Calculated properties

ordered Sc$_{0.5}$Al$_{0.5}$N (Pna2$_1$) (biaxially strained by -2.25% in the (100) plane) was studied in DFT (PBEsol), where its cell volume per atom equals 11.7 Å³ per atom.

Within DFT (r2SCAN), Cs4CdNi3F12 (R-3m) (+3.6% biaxial strain in the (0001) plane, other dimensions held) is found to have a maximum local spin moment of 1.754 μ_B, an energy relative to the unstrained structure of 12.96 meV atom⁻¹ and a mean in-plane normal stress in the tension-positive convention of 3.612 GPa.